Computed values

compound & space group & functional & result & experimental value \\
\hline
CaAgBi & #62 & r2SCAN & density ρ 7.43 g/cm³; formation energy with respect to competing phases 11 meV/atom; electronic density of states at the Fermi level N(EF) 0.00 per eV per atom & - \\
Ba2Tl3Ga & #156 & r2SCAN & density ρ 8.07 g/cm³; formation energy with respect to competing phases 43 meV/atom; crystal binding energy relative to isolated atoms 2.68 eV/atom; electronic density of states at the Fermi level N(EF) 0.09 per eV per atom & - \\
K2S3 & Cmc21 & PBEsol & density ρ 2.22 g/cm³ & density 2.1 g/cm³ \\
La3HoO4Te2 & Amm2 & PBEsol & density ρ 7.19 g/cm³ & - \\
Li9Cu5Si5 & #160 & r2SCAN & density ρ 3.74 g/cm³; formation energy with respect to competing phases -9 meV/atom; crystal binding energy relative to isolated atoms 3.28 eV/atom; electronic density of states at the Fermi level N(EF) 0.22 per eV per atom & - \\
YNi2Be2C & I4/mmm & r2SCAN & density ρ 5.36 g/cm³; formation energy with respect to competing phases 220 meV/atom; crystal binding energy relative to isolated atoms 5.01 eV/atom; electronic density of states at the Fermi level N(EF) 0.32 per eV per atom & - \\
InGeTe3 & #148 & r2SCAN & density ρ 5.66 g/cm³; formation energy with respect to competing phases -34 meV/atom; crystal binding energy relative to isolated atoms 2.90 eV/atom & - \\
TaO2(ClO2) & #4 & r2SCAN+rVV10 & density ρ 5.42 g/cm³; formation energy with respect to competing phases 227 meV/atom; crystal binding energy relative to isolated atoms 5.16 eV/atom & - \\